Simulation summary

r²SCAN on r²SCAN+rVV10 geometries predicts that the reaction Si-H + H2 → Si-H + H2 of one molecule with one Si-H bond in silicon-rich hydrogenated amorphous silicon nitride (SiN:H) with 13% H (modelled as Si52N56H16) (at the bond with the lowest transition state found) (remark: barely checked against measurements; the glass is a bond-switching model; probably about 0.2 eV too low, to judge by coupled cluster on molecules) has an activation barrier (from the molecule's lowest state beside the bond) of 1.91 eV.